r²SCAN gives a neutral B_i center in Ti3ZnCN (space group #164) (calculated in a cell of 48 atoms) a DOS within ~0.4 eV of EF of 0.421 states/eV per atom.
PBEsol+SOC gives a Ni_Fe center (next to 4 Al and 8 Fe) in ordered Fe3Ga0.5Al0.5 (space group #123) (doped with 16.7% nickel) a DOS within ~0.4 eV of EF of 0.750 states/eV per atom, a total spin magnetic moment of the cell of 11.89 μB, a maximum site-projected spin moment of 2.376 μB and a largest single-atom μ_orb (magnitude) of 0.059 μB.
BEEF-vdW gives BaMg2Sn2 (space group #129) a DOS within ~0.4 eV of EF of 0.276 states/eV per atom.
HSE12s predicts that ordered Ge2.5Si4.5C (space group #25) has a DOS within ~0.4 eV of EF of 0.012 states/eV per atom.
r²SCAN predicts that Sr2InAu3Ge4 (space group #115) has a DOS within ~0.4 eV of EF of 0.287 states/eV per atom.
r²SCAN gives a Pt_Pd center in SrPdZnGe2 (space group #119) (1 in every 5 substituted) a DOS within ~0.4 eV of EF of 0.318 states/eV per atom.
r²SCAN gives a neutral Va_Pd center (site 3 of 3) in Pd3NiSi4 (space group #6) (calculated in a cell of 32 atoms) a DOS within ~0.4 eV of EF of 0.274 states/eV per atom.
TM predicts that a Ti_Sc center in LaScZn4 (space group #216) (1 in every 4 substituted) has a DOS within ~0.4 eV of EF of 0.684 states/eV per atom, a spin polarisation of the electronic states near the Fermi level of 11.02 %, a total spin magnetic moment of the cell of 2.015 μB and a maximum site-projected spin moment of 1.133 μB.
GGA-PBEsol predicts that Ni8CuAg5 (space group Amm2) has a DOS within ~0.4 eV of EF of 1.103 states/eV per atom, a spin polarisation of the electronic states near the Fermi level of -57.01 %, a maximum site-projected spin moment of 0.585 μB and an E_mix (ref. Ni4Cu3 and Ni4Ag3, both I4/mmm) of 22.02 meV atom⁻¹.
rVV10 predicts that V2Pt2SSe7 (space group #6) has a DOS within ~0.4 eV of EF of 0.463 states/eV per atom, a spin polarisation of the electronic states near the Fermi level of 48.04 % and a maximum site-projected spin moment of 1.012 μB.
HLE17 gives Al8C3N4 (space group #166) a DOS within ~0.4 eV of EF of 0.079 states/eV per atom.
BEEF-vdW gives a Cu_Zn center in AgZn2Ga (space group #123) (1 in every 16 substituted) (remark: doubtful: the k-mesh, or the interpolation on it, may be too coarse) a DOS within ~0.4 eV of EF of 0.262 states/eV per atom.
r²SCAN predicts that L21 Zr2TiAl has a DOS within ~0.4 eV of EF of 0.737 states/eV per atom, a spin polarisation of the electronic states near the Fermi level of -14.72 % and a maximum site-projected spin moment of 1.785 μB.
r²SCAN predicts that Pb substituting for Sb in BaSbAs2 (space group C2/m) (1 in 8) has a DOS within ~0.4 eV of EF of 0.164 states/eV per atom.
SOGGA predicts that MnAu5In (space group P4/mmm) has a DOS within ~0.4 eV of EF of 0.457 states/eV per atom, a spin polarisation of the electronic states near the Fermi level of -24.69 % and a maximum site-projected spin moment of 4.085 μB.
r2SCAN+D3(BJ) gives a P_Se center (site 4 of 4) in 6R-TaSe2 (space group #160) (doped with 6.25% phosphorus) (remark: doubtful: the cells may differ in a second way, such as a distortion that only some of them made, so their differences needn't come from the stated change) a DOS within ~0.4 eV of EF of 0.494 states/eV per atom.
HSEsol predicts that a P_S center in CsYbS2 (space group #194) (1 in every 16 substituted) has a DOS within ~0.4 eV of EF of 0.590 states/eV per atom.
HSE predicts that an Ag_Mg center in Mg2Sc3Cu (space group #123) (1 in every 8 substituted) has a DOS within ~0.4 eV of EF of 0.586 states/eV per atom.
r²SCAN gives HfZrTi3N5 (space group #107) a DOS within ~0.4 eV of EF of 0.404 states/eV per atom.
r2SCAN+SOC gives a Ti_Nb center in Sc2NbZn (space group #123) (1 in every 8 substituted) (remark: doubtful: the average over energy may be far from the value at the Fermi level itself, and can even change the other way) a DOS within ~0.4 eV of EF of 0.853 states/eV per atom.
r²SCAN predicts that Co3Pt5 (space group #65) (remark: doubtful) has a DOS within ~0.4 eV of EF of 0.743 states/eV per atom and a spin polarisation of the electronic states near the Fermi level of -39.44 %.
HSE predicts that a Cu_Au center in Au3In4 (space group #220) (1 in every 12 substituted) (remark: doubtful) has a DOS within ~0.4 eV of EF of 0.246 states/eV per atom.
LDA gives a Bi_W center in NbWTe4 (space group #164) (1 in every 6 substituted) a DOS within ~0.4 eV of EF of 0.616 states/eV per atom.
r²SCAN predicts that CaNi4AsP2 (space group P4/mmm) has a DOS within ~0.4 eV of EF of 0.617 states/eV per atom.